Calculated properties

kappa-phase Zr9Mo4Co
functional: r²SCAN
formation energy: -0.10 eV/atom

hexagonal MgCo3B2 (#191)
functional: r²SCAN
formation energy: -0.18 eV/atom

Y3GeC (Pnma)
functional: r²SCAN
formation energy: -0.70 eV/atom

monoclinic C11H14O5 (#4)
functional: r2SCAN+rVV10
formation energy: -0.37 eV/atom

Nb2AsP (Imm2)
functional: r²SCAN
formation energy: -0.94 eV/atom

trigonal TiMoAs2 (#164)
functional: r²SCAN
formation energy: -0.60 eV/atom

CrHfTe4 (P2/m)
functional: r2SCAN+rVV10
formation energy: -0.65 eV/atom

NbV3Sn2C2 (P3m1)
functional: r²SCAN
formation energy: -0.40 eV/atom